With DFT (r2SCAN), we obtain for Fe₂NiB in Pnma, #62 a volume of 9.7 Å³/atom.

With hybrid DFT (HSE06), we obtain for Zn2GaO2N in Cmc21 a calculated band gap of 2.36 eV.

With Boltzmann equation in r²SCAN, with V's mass set to 92.9, we obtain for scheelite-type GdVO₄ (temperature: 300, mass of: V, mass: 92.9) (remark: without scattering by spins) a mean lattice thermal conductivity at 300 K by the Boltzmann equation in r2SCAN, with one element's mass changed of 6.61 W/(m K), a lattice thermal conductivity in its best direction at 300 K by the Boltzmann equation in r2SCAN, with one element's mass changed of 7.08 W/(m K), a lattice thermal conductivity in its worst direction at 300 K by the Boltzmann equation in r2SCAN, with one element's mass changed of 5.66 W/(m K), a ratio of the best direction's lattice thermal conductivity to the worst's at 300 K by the Boltzmann equation in r2SCAN, with one element's mass changed of 1.25, a mean lattice thermal conductivity with one isotope of each element at 300 K by the Boltzmann equation in r2SCAN, with one element's mass changed of 6.64 W/(m K) and a lattice thermal conductivity along a at 300 K by the Boltzmann equation in r2SCAN, with one element's mass changed of 7.08 W/(m K).

Calculations on trirutile Cr₂WO₆ with Meep, on r²SCAN+U with the gap of HSE06 yield a wire-grid extinction ratio at 365 nm of 2.8 dB and a wire-grid transmittance at 365 nm of 92 %.

With the Boltzmann equation for a metal (on r²SCAN's electron-phonon coupling, with PBEsol's spin-orbit correction), we obtain for ThSbTe in P4/nmm a mean free path of electrons at 300 K in r2SCAN, with any correction for spin-orbit coupling of 7.3 nm, a phonon-limited resistivity at 300 K of 32.43 μΩ cm, a resistivity at 300 K of a square wire 8 nm wide in r2SCAN, with any correction for spin-orbit coupling of 43.2 μΩ cm, a Drude lifetime of the electrons at 300 K in r2SCAN, with any correction for spin-orbit coupling of 10.1 fs, a ratio of the highest to the lowest resistivity by direction in r2SCAN, with any correction for spin-orbit coupling of 26.19 and a phonon-limited resistivity at 300 K along the best direction in r2SCAN, with any correction for spin-orbit coupling of 22.03 μΩ cm.

Calculations on a (0001)-oriented surface of Sc₂CBr₂ in R-3m, #166 with r²SCAN+rVV10 yield an ionization energy of 5.83 eV.

Calculations on BaSrMgP₂ in Cmc2₁, #36 with TASK yield a calculated excess of the least direct gap over the band gap in TASK of 0.18 eV.

Calculations on LiSmSe2 in R-3m with DD-r²SCANH (remark: 4f levels left out) yield a calculated band gap of 2.64 eV.

Calculations on a (01-12)-oriented surface of Pd₂In₃ in P-3m1, #164 with DFT (r2SCAN) yield a surface energy of 1.03 J/m2.

Calculations on NaTaN₂ in I-42d, #122 with hybrid DFT (HSE06) yield a calculated least direct gap of 3.87 eV.

Calculations on a (11-23)-oriented surface of LiSbO₃ in R3c, #161 with DFT (r2SCAN) (remark: may be polar) yield a surface energy of 1.69 J/m2.

Calculations on Ag₂ZnSnTe₄ in I-4, #82 with Boltzmann equation in r²SCAN+rVV10 yield a share of the lattice thermal conductivity that is tunnelling between modes at 300 K by the Boltzmann equation in r2SCAN of 6.00 %, a ratio of the best direction's lattice thermal conductivity to the worst's at 300 K by the Boltzmann equation in r2SCAN of 1.04, a lattice thermal conductivity in its worst direction at 300 K by the Boltzmann equation in r2SCAN of 1.41 W/(m K), a mean width of the phonons, as a share of their frequency, at 300 K by the Boltzmann equation in r2SCAN of 4.30 % and a mean lattice thermal conductivity at 300 K by the Boltzmann equation in r2SCAN of 1.46 W/(m K).

With Boltzmann equation in the hybrid HSE06, with Hg's mass set to 24, we obtain for Lu₂HgO₄ in C2/m, #12 (temperature: 300, grain: 20, mass of: Hg, mass: 24.0) a mean lattice thermal conductivity in grains of 20 nm at 300 K by the Boltzmann equation in HSE06, with one element's mass changed of 1.75 W/(m K).

With phonons alone in PBEsol, with the spins held in order, at 300 K, we obtain for inverse Heusler Fe₂CoSi a phonon-limited mean free path of electrons at 300 K of 15.49 nm and a phonon-limited resistivity at 300 K of 10.27 μΩ cm.

Calculations on a (111)-oriented surface of Ba₆PtAg in C2, #5 with DFT (r2SCAN) yield a surface energy of 0.36 J/m2.

Calculations on Na8Si7O18 in R-3m with r²SCAN, of the electrons alone, at long wavelengths yield a birefringence of 0.005 and a refractive index of 1.591.

Calculations on Sn₄As₃ in R-3m, #166 with r²SCAN, from the Fermi surface yield a mean plasma frequency in r2SCAN of 4.91 eV.

With DFT (r2SCAN), we obtain for Sc₃Zn₁₁ in Immm, #71 a net moment of 0.00 μB/atom.

Calculations on Cu₃VTe₂Se₂ in Cmm2, #35 with Boltzmann equation in r²SCAN+rVV10 yield a share of the lattice thermal conductivity that is tunnelling between modes at 300 K by the Boltzmann equation in r2SCAN of 0.70 %, a ratio of the best direction's lattice thermal conductivity to the worst's at 300 K by the Boltzmann equation in r2SCAN of 1.12, a lattice thermal conductivity in its worst direction at 300 K by the Boltzmann equation in r2SCAN of 6.43 W/(m K), a mean width of the phonons, as a share of their frequency, in r2SCAN with dispersion forces at 300 K of 1.0 % and a mean lattice thermal conductivity in r2SCAN with dispersion forces at 300 K of 6.75 W/(m K).

With DFT (r2SCAN), we obtain for the (110) surface of Y2Ru2O7 in Fd-3m a surface energy of 1.48 J/m2.

Calculations on a (111)-oriented surface of ScGe₂ in Cmcm, #63 with DFT (r2SCAN) yield a surface energy of 0.95 J/m2.

Calculations on Sb₈Te₉ in R-3m, #166 with HSE06+D3 (remark: without scattering by electrons) yield a mean lattice thermal conductivity with one isotope of each element at 300 K by the Boltzmann equation in HSE06 of 1.98 W/(m K).

With r²SCAN, from the optical spectrum, we obtain for Ca3RhC4 in C2/m (wavelength: 1240, thickness: 10) a plasma energy of the free electrons of 2.53 eV.

Calculations on MgAs₂O₄ in P4₂/mbc, #135 with hybrid DFT (HSE06) yield a calculated least direct gap of 4.16 eV.

With DFT (r2SCAN), we obtain for CuBeGaSe₃ in I-42d, #122 (temperature: 300) a lattice thermal conductivity along c at 300 K by the Boltzmann equation in r2SCAN of 7.31 W/(m K).

Calculations on NaNi₂O₃ in P-3m1, #164 with DFT (r2SCAN) yield a calculated band gap of 0.00 eV.

Calculations on RbCuHfSe₃ in P2₁/m, #11 with DFT (r2SCAN) yield a net moment of 0.00 μB/atom.

Calculations on Pb₂IClF₂ in P4mm, #99 with r²SCAN+rVV10 yield a volume of 23.1 Å³/atom.

Calculations on Mg(SH)Cl in P6₃mc, #186 with r²SCAN+rVV10 yield a shear modulus of 11 GPa and a Young's modulus of 28 GPa.

Calculations on Li₄Ca₂MgSi₂N₆ in C2/m, #12 with DFT (r2SCAN) yield a lattice thermal conductivity along a at 300 K by the Boltzmann equation in r2SCAN of 7.85 W/(m K), a lattice thermal conductivity along b at 300 K by the Boltzmann equation in r2SCAN of 6.33 W/(m K), a lattice thermal conductivity along c at 300 K by the Boltzmann equation in r2SCAN of 7.68 W/(m K), a free path beyond which half of the heat is carried at 300 K by the Boltzmann equation in r2SCAN of 22.3 nm, a mean lattice thermal conductivity with one isotope of each element at 300 K by the Boltzmann equation in r2SCAN of 7.51 W/(m K) and a share of the heat-carrying phonons' scattering that is by four-phonon collisions at 300 K by the Boltzmann equation in r2SCAN of 8.0 %.

Calculations on Al₂Si₂O₇ in C2/c, #15 with Boltzmann equation in r²SCAN yield a share of the lattice thermal conductivity that is tunnelling between modes at 300 K by the Boltzmann equation in r2SCAN of 2.49 %, a ratio of the best direction's lattice thermal conductivity to the worst's at 300 K by the Boltzmann equation in r2SCAN of 1.20, a lattice thermal conductivity in its worst direction at 300 K by the Boltzmann equation in r2SCAN of 20.09 W/(m K), a mean width of the phonons, as a share of their frequency, at 300 K by the Boltzmann equation in r2SCAN of 0.74 % and a mean lattice thermal conductivity in r2SCAN at 300 K of 21.81 W/(m K).

With hybrid DFT (HSE06), we obtain for Bi₂OF₄ in C2/c, #15 a calculated band gap of 5.72 eV.